DFT results

RPBE run on Cu grain-boundary diffusion in the Σ = 11 (113)[1-10] symmetric tilt GB of FCC Al (remark: the same calculation in r2SCAN missed its lab check) finished: migration energy of the Cu–vacancy pair on Al sites along [1-10] = 0.31 eV, migration energy of the Cu–vacancy pair on Al sites along [33-2] = 0.51 eV, energy barrier for Cu interstitial or interstitialcy migration along [1-10] = 1.07 eV, energy barrier for Cu interstitial or interstitialcy migration along [33-2] = 1.18 eV